Cu-Ir compound CuIr in P4/mmm, (1,1) superlattice by PET-OMAD-S (machine-learned potential) -> volume 13 A^3/atom
NbMoCr₂Al₂C₂ in P3m1, (1,1) superlattice by DFT-LDA -> volume 12 A^3/atom